Simulation summary

* tetragonal perovskite ZrSrO3: SevenNet-0+D3(BJ) (machine-learned potential) E_f -3.35 eV per atom [experiment: ZrSrO3 (Pnma): formation enthalpy -1767.3 kJ/mol (298 K)]
* intermetallic TaIrCo2 [P4/mmm, No. 123], +3.38% shear strain between [110] and [001]: DFT (PBE) mean density of states in a window of roughly ±0.2 eV centred on E_F 0.828 states/eV per atom, average Fermi velocity 2.978 10⁵ m/s, energy difference ΔE with respect to the unstrained lattice 8.906 meV/atom, σ_shear 6.418 GPa
* TaSi2C2Sn [Imm2]: DFT (r2SCAN) (remark: doubtful: it includes the strain energy of another functional's geometry) E_f 0.26 eV per atom
* titanium vanadium carbide TiVC2 [Pmmm, No. 47]: DFT (r2SCAN) mean density of states in a window of roughly ±0.2 eV centred on E_F 0.546 states/eV per atom, average Fermi velocity 4.079 10⁵ m/s
* manganese indium boride Mn2InB2 [Cmmm, No. 65]: DFT (PBEsol) minimum optical phonon frequency ω_min at the Γ point (imaginary modes negative) 97.47 1/cm
* lithium silver oxide LiAgO [I4/mmm, No. 139]: DFT (PBE) (remark: without LO-TO splitting) top zone-centre optical mode 582 1/cm
* Cu3Au-type InPt3: MACE-MPA-0 (machine-learned potential) minimum optical phonon frequency ω_min at the Γ point (imaginary modes negative) 87.94 1/cm
* SnTiN2 [R-3m], at 5 GPa: DFT (PBEsol) lattice constant a 3.058 Å, unit-cell parameter c 17.34 Å, density 6.902 g/cc, mean NN distance 2.190 Å, distance from tin to the closest atom in its first coordination shell 2.510 Å, longest Sn–neighbour distance in the first coordination sphere 2.510 Å
* copper manganese oxide CuMnO2 [P4/mmm, No. 123], at 6 GPa: DFT (PBE) volumetric strain -5.784 %
* intermetallic NbCu [R-3m, No. 166]: SevenNet-l3i5 (machine-learned potential) E_f 0.36 eV per atom
* GeS, two-dimensional (2D) nanosheet, -1% biaxial strain in its plane: DFT (PBE) energy difference ΔE with respect to the unstrained lattice 1.713 meV/atom, average in-plane stress (tensile positive) -0.522 N/m
* C5SiN8 [I-4, No. 82]: GLLB-SC conduction-band effective mass 0.79 m₀